Simulation summary

At the DFT (PBEsol) level, ZnInAlS4 (I-4) (remark: without LO-TO splitting) shows a maximum zone-center phonon frequency (no LO-TO splitting) of 437 cm-1.
According to HISS, Cr2Ta2C3 (C2/m) (remark: without LO-TO splitting) has a maximum zone-center phonon frequency (no LO-TO splitting) of 782 cm-1.
According to DFT (PBEsol), NbZr3Ga2 (Fmm2) (remark: without LO-TO splitting) has a maximum zone-center phonon frequency (no LO-TO splitting) of 256 cm-1.
According to DFT (PBEsol), TaV5 (Cmmm) (remark: without LO-TO splitting) has a maximum zone-center phonon frequency (no LO-TO splitting) of 245 cm-1.
According to HSE06 hybrid DFT, Cu3Au-type Pt3Pb (remark: without LO-TO splitting) has a maximum zone-center phonon frequency (no LO-TO splitting) of 156 cm-1.
At the r2SCAN meta-GGA level, ordered Rb0.5K0.5H (R3m) (remark: without LO-TO splitting) shows a maximum zone-center phonon frequency (no LO-TO splitting) of 784 cm-1.
At the DFT (PBEsol) level, Ga4BAs5 (I-4m2) (+2% uniaxial strain along [100]) (remark: without LO-TO splitting) shows a maximum zone-center phonon frequency (no LO-TO splitting) of 559 cm-1.
According to r2SCAN meta-GGA, TlK2InCl4 (P2/m) (remark: without LO-TO splitting) has a maximum zone-center phonon frequency (no LO-TO splitting) of 152 cm-1.
At the SevenNet-0 (machine-learned potential) level, MoPd4 (R-3m) (+1.5% (0001) biaxial strain, out-of-plane dimension fixed) (remark: without LO-TO splitting) shows a maximum zone-center phonon frequency (no LO-TO splitting) of 238 cm-1.
According to r2SCAN meta-GGA, V3Al (P4/mmm) (ε_biax = -1.6% in the (100) plane) (remark: without LO-TO splitting) has a maximum zone-center phonon frequency (no LO-TO splitting) of 349 cm-1.
At the PET-OMat-S (machine-learned potential) level, AlB3P2As2 (P3m1) (+2% biaxial strain in the (0001) plane) (remark: without LO-TO splitting) shows a maximum zone-center phonon frequency (no LO-TO splitting) of 724 cm-1.
According to DFT (PBEsol), Sr3Ca3Pt3Ag2Au (C2) (ε_biax = -1.2% in the (100) plane) (remark: without LO-TO splitting) has a maximum zone-center phonon frequency (no LO-TO splitting) of 191 cm-1.
According to r2SCAN meta-GGA, Li4AgBr5 (R3m) (remark: without LO-TO splitting) has a maximum zone-center phonon frequency (no LO-TO splitting) of 366 cm-1.
According to PET-OMat-S (machine-learned potential), Na3Sr3AsSb2 (P-62m) (at 1.5 gigapascals) (remark: without LO-TO splitting) has a maximum zone-center phonon frequency (no LO-TO splitting) of 207 cm-1.
At the N12 level, Be4Se3O (P-43m) (uniaxial strain ε = +1% along [110]) (remark: without LO-TO splitting) shows a maximum zone-center phonon frequency (no LO-TO splitting) of 668 cm-1.
According to HISS, CuIn2SnBi (P3m1) (remark: without LO-TO splitting) has a maximum zone-center phonon frequency (no LO-TO splitting) of 153 cm-1.